cubic SnBaO3 (No. 221), relaxed from Pm-3m by PBE (remark: doubtful) => G_VRH 86.28 GPa, Young's modulus (Voigt–Reuss–Hill average) 208.5 GPa, single-crystal elastic constant C11 226.0 GPa, single-crystal elastic constant C12 65.69 GPa, single-crystal elastic constant C44 90.63 GPa, isotropic Poisson ratio (VRH) 0.208 [measured: shear modulus 99.9 GPa (cubic, ceramic), Young's modulus 244 GPa (ceramic, 298 K, 95% dense), Poisson's ratio 0.22 (cubic, ceramic, 298 K, about 95% dense, derived from measured E and G)]
magnesium selenide MgSe (No. 216), using the MgS cell parameters by PET-OMat-S (machine-learned potential) => G_VRH 8.60 GPa, Young's modulus (Voigt–Reuss–Hill average) 24.94 GPa, single-crystal elastic constant C11 86.56 GPa, single-crystal elastic constant C12 79.31 GPa, single-crystal elastic constant C44 15.14 GPa, isotropic Poisson ratio (VRH) 0.449
HfMoN2 (P-6) by PET-OMat-S (machine-learned potential) => G_VRH 134.3 GPa, Young's modulus (Voigt–Reuss–Hill average) 346.4 GPa, single-crystal elastic constant C11 430.4 GPa, single-crystal elastic constant C12 221.5 GPa, single-crystal elastic constant C13 154.7 GPa, single-crystal elastic constant C33 543.3 GPa
K3NaHg8 intermetallic (No. 156) by PET-OMat-S (machine-learned potential) => G_VRH 5.64 GPa, Young's modulus (Voigt–Reuss–Hill average) 14.96 GPa, single-crystal elastic constant C11 22.45 GPa, single-crystal elastic constant C12 8.55 GPa, single-crystal elastic constant C13 11.77 GPa, single-crystal elastic constant C33 20.91 GPa